PBE+D3(BJ) run on trigonal Mo4Se5Te3 [P3m1, trigonal], biaxially strained by +2.4% in the (0001) plane finished: lattice parameter a = 3.434 Å, lattice constant c = 25.83 Å, calculated density = 7.312 g cm⁻³, average nearest-neighbour interatomic distance = 2.593 Å, minimum distance from Te to its nearest neighbors = 2.712 Å, distance from Te to its farthest first-shell neighbor = 2.713 Å
HSE06@PBE run on PtZrSSe3, two-dimensional crystal, biaxially strained in plane by -1.5% (remark: doubtful) finished: EA = 4.56 eV
LAK run on trigonal Ga3AlN4 [P3m1, trigonal], -1.6% uniaxial strain parallel to [0001] finished: E_strain = 3.862 meV/atom, uniaxial stress (+ tensile, − compressive) = -6.203 GPa
PBEsol run on Fe3Co2Pt [P-3m1], +1.12% shear strain between [11-20] and [0001] finished: net magnetic moment μ = 2.04 μB/atom